First-principles data

crystal	case	functional	remark	result
amorphous HfO$_{2}$ with 6.7 OH/nm²	reaction O-[C3H7Cl2Si]* + HfCl4 → O-HfCl3* + [C3H7Cl2Si]Cl* at a full inhibitor layer of trichloro(propyl)silane (bound by Si(nPr)Cl3 + H* → SiC3H7Cl2* + HCl; 2.5 per nm²), less one molecule per cell,, A = 1.19 nm², P = 10 Pa	transition-state theory on rev-vdW-DF2//r2SCAN+rVV10	not checked against measurements; an unconfirmed saddle; one patch of a glass that a learned potential made; with estimated vibrations	log k (base 10, k in s⁻¹) for the surface reaction from the adsorbed state at 250 °C 0.4
hydrogen-terminated 4H-SiC(0001) surface with one H bonded to each topmost Si	reaction Si-H* + Ru(PhEt)(Et-chd) → Si-Ru(Et-chd)(PhEt·H)* (Ru(PhEt)(Et-chd) = (1-ethyl-1,4-cyclohexadiene)(ethylbenzene)ruthenium), A = 0.98 nm², P = 10 Pa	transition-state theory on HSE06-D3(BJ)//r2SCAN+rVV10	r2SCAN+rVV10 missed its lab check on sticking probabilities; a higher saddle may lie on the way; a lower path may exist; crowded by its periodic images; on the hexagonally stacked one of this polytype's two terraces; with estimated vibrations	log k (base 10, k in s⁻¹) for the surface reaction from the adsorbed state at 250 °C -9.0
bare Ru(0001)	reaction Ru(tmm)(CO)3 → C7H5O3Ru* + H* (by C-H scission; Ru(tmm)(CO)3 = tricarbonyl(trimethylenemethane)ruthenium) at a full inhibitor layer of acetone (bound by acetone → C3H5O* + ½ H2; 4.4 per nm²), less one molecule per cell,, 1.57 nm² cell, gas at 10 Pa	transition-state theory on optB88-vdW//r2SCAN+rVV10	not checked against measurements; a lower path may exist; an unconfirmed saddle; the inhibitors move aside, over an unknown barrier; with estimated vibrations	log k (base 10, k in s⁻¹) for the surface reaction from the adsorbed state at 250 °C 4.4
amorphous Ta$_{2}$O$_{5}$ with 4.7 OH/nm²	reaction O-H* + MoCl5 → O-MoCl4* + HCl at a full inhibitor layer of butanethiol (bound by BuSH + OH* → C4H9S* + H2O; 3.1 per nm²), less one molecule per cell,, A = 1.27 nm², P = 10 Pa	transition-state theory on rev-vdW-DF2//r2SCAN+rVV10	not checked against measurements; from a constrained structure, not a true saddle; one patch of a glass that a learned potential made; the products lie above the transition state; the slab has a lower form; with estimated vibrations	log k (base 10, k in s⁻¹) for the surface reaction from the adsorbed state at 400 °C 6.0
amorphous SiO$_{2}$ with 4.1 OH/nm²	reaction Mo(CO)6 → Mo(CO)5* + CO at a full inhibitor layer of octylphosphonic acid (bound by OctPO3H2 + OH* → PC8H18O3* + H2O; 4.1 per nm²), less one molecule per cell,, A = 1.45 nm², P = 10 Pa	transition-state theory on ωB97M-V//r2SCAN+rVV10	not checked against measurements; an unconfirmed saddle; one patch of a glass that a learned potential made; the reference layer relaxed to a lower form; the slab has a lower form; with estimated vibrations	log k (base 10, k in s⁻¹) for the surface reaction from the adsorbed state at 250 °C -6.0
H-terminated Si(110) (one H per top-layer Si atom)	reaction MoOCl4 → MoOCl3* + Cl* (opening one of the surface's Si-Si bonds), A = 1.25 nm², P = 10 Pa	transition-state theory on optB88-vdW//r2SCAN+rVV10	r2SCAN+rVV10 missed its lab check on sticking probabilities; a higher saddle may lie on the way; a spin crossing wasn't calculated; an approximate top, which may be no true saddle; an electron probably moves on adsorption; its electronic state is in doubt	log k (base 10, k in s⁻¹) for the surface reaction from the adsorbed state at 250 °C -3.9
bare TiN(100)	reaction [C6H5O3P]H* + MoCl5 → [C6H5O3P]MoCl4* + HCl at a full inhibitor layer of phenylphosphonic acid (bound by PhPO3H2 → PC6H6O3* + ½ H2; 4.5 per nm²), 1.78 nm² cell, gas at 10 Pa	transition-state theory on rev-vdW-DF2//r2SCAN+rVV10	not checked against measurements; each molecule is taken to wait as the bound ion; from a constrained structure, not a true saddle; the adsorbed precursor is ionized, so this holds only at about one per cell; with estimated vibrations	log k (base 10, k in s⁻¹) for the surface reaction from the adsorbed state at 400 °C -15.8
amorphous Si$_{3}$N$_{4}$ with 4.3 NH$_{2}$ and 4.3 NH per 100 Å² of surface	reaction N-H* + Hf(NMe2)4 → N-Hf(NMe2)3* + HNMe2 (Hf(NMe2)4 = tetrakis(dimethylamido)hafnium) at a full inhibitor layer of 1,2-ethanedithiol (bound by ethanedithiol + NH2* → C2H5S2* + NH3; 3.4 per nm²), A = 1.16 nm², P = 10 Pa	transition-state theory on optB88-vdW//r2SCAN+rVV10	not checked against measurements; an unconfirmed saddle; its edge-sharing tetrahedra may be unusually reactive; one patch of a glass that a learned potential made; the reference layer relaxed to a lower form; the slab has a lower form; with estimated vibrations	log k (base 10, k in s⁻¹) for the surface reaction from the adsorbed state at 250 °C -10.7
bare Cu(110) slab	reaction Ru(tmm)(CO)3 → Ru(tmm)(CO)2* + CO* (Ru(tmm)(CO)3 = tricarbonyl(trimethylenemethane)ruthenium), A = 1.08 nm², P = 10 Pa	transition-state theory on optB88-vdW//r2SCAN+rVV10	r2SCAN+rVV10 missed its lab check on sticking probabilities; a higher saddle may lie on the way; the adsorbed molecule has a nearly broken bond; with estimated vibrations	log k (base 10, k in s⁻¹) for the surface reaction from the adsorbed state at 250 °C 5.8
bare W(110) slab	reaction [C4H9S]* + Mo(NtBu)2(NMe2)2 → NMe2* + [C4H9S]Mo(NtBu)2(NMe2) (Mo(NtBu)2(NMe2)2 = bis(tert-butylimido)bis(dimethylamido)molybdenum) at a full inhibitor layer of butanethiol (bound by BuSH → C4H9S* + ½ H2; 6.1 per nm²), less one molecule per cell,, A = 1.48 nm², P = 10 Pa	transition-state theory on optB88-vdW//r2SCAN+rVV10	not checked against measurements; from a constrained structure, not a true saddle; the reference layer relaxed to a lower form; with estimated vibrations	log k (base 10, k in s⁻¹) for the surface reaction from the adsorbed state at 250 °C -62.2
wurtzite-structure (B4) CoO(0001) with 5.7 bridging OH per nm², standing in for the native oxide of cobalt	reaction HfCp2Me2 → Hf(C5H5)2Me* + Me* (HfCp2Me2 = bis(cyclopentadienyl)dimethylhafnium), A = 1.40 nm², P = 10 Pa	transition-state theory on HSE06-D3(BJ)//r2SCAN+rVV10	r2SCAN+rVV10 missed its lab check on sticking probabilities; a lower path may exist	log k (base 10, k in s⁻¹) for the surface reaction from the adsorbed state at 250 °C 6.1
Si0.5Ge0.5(100)-(2×1), with one H on each dimer atom	reaction Si-H* + Hf(NEtMe)4 → Si-NEtMe* + HfH(NEtMe)3 (Hf(NEtMe)4 = tetrakis(ethylmethylamido)hafnium), 1.22 nm² cell, gas at 10 Pa	transition-state theory on optB88-vdW//r2SCAN+rVV10	r2SCAN+rVV10 missed its lab check on sticking probabilities; a lower path may exist; crowded by its periodic images; one random arrangement of the alloy; with estimated vibrations	log k (base 10, k in s⁻¹) for the surface reaction from the adsorbed state at 250 °C 4.2
amorphous Al$_{2}$O$_{3}$ with 7.2 OH/nm²	reaction MoF6 → MoF5* + F* at a full inhibitor layer of butylphosphonic acid (bound by BuPO3H2 + OH* → PC4H10O3* + H2O; 5.4 per nm²), A = 1.11 nm², P = 10 Pa	transition-state theory on HSE06-D3(BJ)//r2SCAN+rVV10	not checked against measurements; from a constrained structure, not a true saddle; one patch of a glass that a learned potential made; the reference layer relaxed to a lower form; the slab has a lower form; with estimated vibrations	log k (base 10, k in s⁻¹) for the surface reaction from the adsorbed state at 400 °C -34.1
bare Mo(110) slab	reaction [C4H7O]* + MoCl5 → Cl* + [C4H7O]MoCl4* at a full inhibitor layer of butanal (bound by butanal → C4H7O* + ½ H2; 5.9 per nm²), less one molecule per cell,, A = 1.54 nm², P = 10 Pa	transition-state theory on rev-vdW-DF2//r2SCAN+rVV10	not checked against measurements; each molecule is taken to wait as the bound ion; from a constrained structure, not a true saddle; the adsorbed precursor is ionized, so this holds only at about one per cell; the rate leaves out the wait in a deeper state, so may be far too fast; the top may be a constrained point on the way into the layer; with estimated vibrations	log k (base 10, k in s⁻¹) for the surface reaction from the adsorbed state at 400 °C 7.8
amorphous MoO3 with 4.1 OH per nm² (a model of molybdenum's native oxide)	reaction O-[C4H12NSi]* + Hf(NMe2)4 → O-Hf(NMe2)3* + [C4H12NSi]NMe2 (Hf(NMe2)4 = tetrakis(dimethylamido)hafnium) at a full inhibitor layer of bis(dimethylamino)dimethylsilane (bound by SiMe2(NMe2)2 + H* → SiC4H12N* + C2H7N; 2.0 per nm²), less one molecule per cell,, 1.46 nm² cell, gas at 10 Pa	transition-state theory on HSE06-D3(BJ)//r2SCAN+rVV10	not checked against measurements; a structure isn't fully relaxed; from a constrained structure, not a true saddle; its electronic state is in doubt; may be too low, as electrons probably enter the slab's coarsely sampled conduction band; one patch of a glass that a learned potential made; with estimated vibrations	log k (base 10, k in s⁻¹) for the surface reaction from the adsorbed state at 250 °C -8.7
bare NiSi(010) slab cut from the Pnma cell with b as its shortest edge	reaction Ru(tmm)(CO)3 → Ru(tmm)(CO)2* + CO* (Ru(tmm)(CO)3 = tricarbonyl(trimethylenemethane)ruthenium) at a full inhibitor layer of aniline (bound by aniline → C6H6N* + H*; 2.7 per nm²), less one molecule per cell,, A = 1.13 nm², P = 10 Pa	transition-state theory on r2SCAN+rVV10	not checked against measurements; from a constrained structure, not a true saddle; the slab has a lower form; the top may be a constrained point on the way into the layer; with estimated vibrations	log k (base 10, k in s⁻¹) for the surface reaction from the adsorbed state at 250 °C 4.0; log10 of the reverse rate constant in s⁻¹ at 250 °C -1.2; log10 of the forward rate per site in s⁻¹ at 250 °C, ignoring the reverse reaction -2.1
amorphous InGaZnO$_{4}$ with 6.9 OH/nm²	reaction HfCl4 → HfCl3* + Cl* at a full inhibitor layer of butanethiol (bound by BuSH + OH* → C4H9S* + H2O; 5.2 per nm²), A = 1.16 nm², P = 10 Pa	transition-state theory on HSE06-D3(BJ)//r2SCAN+rVV10	not checked against measurements; a surface atom is drawn up, over an unknown barrier; from a constrained structure, not a true saddle; one patch of a glass that a learned potential made; the slab has a lower form; the top may be a constrained point on the way into the layer; with estimated vibrations	log k (base 10, k in s⁻¹) for the surface reaction from the adsorbed state at 250 °C 5.0
bare TiC(100)	reaction Hf(NEtMe)4 → C12H31HfN4* + H* (by C-H scission; Hf(NEtMe)4 = tetrakis(ethylmethylamido)hafnium), 1.21 nm² cell, gas at 10 Pa	transition-state theory on optB88-vdW//r2SCAN+rVV10	r2SCAN+rVV10 missed its lab check on sticking probabilities; crowded by its periodic images	log k (base 10, k in s⁻¹) for the surface reaction from the adsorbed state at 250 °C 4.6
disordered RuO$_{2}$ adlayer on Ru(0001) with surface OH coverage of 3.8 per nm² (model of native RuOx on Ru)	reaction [C5H7O2]* + Ru(tmm)(CO)3 → [C5H7O2]Ru(tmm)(CO)2* + CO (Ru(tmm)(CO)3 = tricarbonyl(trimethylenemethane)ruthenium) at a full inhibitor layer of acetylacetone (enol) (bound by Hacac + OH* → C5H7O2* + H2O; 2.5 per nm²), A = 1.57 nm², P = 10 Pa	transition-state theory on optB88-vdW//r2SCAN+rVV10	not checked against measurements; its electronic state is in doubt; one patch of a glass that a learned potential made; with estimated vibrations	log k (base 10, k in s⁻¹) for the surface reaction from the adsorbed state at 250 °C -1.7
bare Rh(111) slab	reaction Hf(NMe2)4 → Hf(NMe2)3* + NMe2* (Hf(NMe2)4 = tetrakis(dimethylamido)hafnium), A = 0.99 nm², P = 10 Pa	transition-state theory on rev-vdW-DF2//r2SCAN+rVV10	this method missed its lab check on sticking probabilities; crowded by its periodic images; its electronic state is in doubt; r2SCAN+rVV10's magnetism here may be an artefact; with estimated vibrations	log k (base 10, k in s⁻¹) for the surface reaction from the adsorbed state at 250 °C 6.0